DFT-r2SCAN gives GdPS<sub>4</sub> [I4<sub>1</sub>/acd, #142] (absolute temperature 300 K) a phonon thermal conductivity (κ<sub>ph</sub>) of 1.8 W/m-K, a lattice thermal conductivity without isotope scattering of 1.8 W/m-K, a κ<sub>lat</sub> (grain size 100 nm) of 1.1 W/m-K, a lattice thermal diffusivity of 1.2 mm²/s, a C<sub>V</sub> of 1.53 MJ/(m³ K) and an anharmonic linewidth/frequency (heat-capacity-weighted, %) of 2.8.